First-principles data

compound & system & theory & remark & result \\
\hline
low-density non-crystalline InGaZnO₄ (mass density 5.24 g/cm³) & O atom (bonded to 1 In, 1 Ga and 1 Zn; 2.90 Å from the defect) at interstitial H (charge +1; as a hydroxyl; nearest metals Zn at 2.6 Å, In at 2.6 Å, In at 2.7 Å, Zn at 2.9 Å and Zn at 3.1 Å) & LAK on r2SCAN geometries & such values missed their lab check; a learned potential made the glass & quadrupole coupling C_Q of ¹⁷O 4.69 MHz \\
a-SiO₂ at a surface coverage of 4.1 OH/nm² & reaction O-H* + SiH(NMe2)3 → O-Si(NMe2)3* + H2 (first ligand exchange), 1.45 nm² cell & RPBE//r2SCAN+rVV10 & not checked against measurements; includes a rearrangement after desorption; one patch of a glass that a learned potential made & desorption energy of the gaseous product -0.50 eV \\